First-principles data

La7Mg5Hf3TaO24 (P1), (1-10) surface by r2SCAN => specific surface energy 1.4 J m⁻²
CaMgSnS₄ (No. 26), (111)-oriented surface by r²SCAN+rVV10 => specific surface energy 0.8 J m⁻²
Ga₂Ge₂O₇ (No. 2), (010)-oriented surface by r2SCAN => specific surface energy 1.0 J m⁻²
FeSi-type OsSi (No. 198), (210)-oriented surface by r2SCAN => specific surface energy 2.4 J m⁻²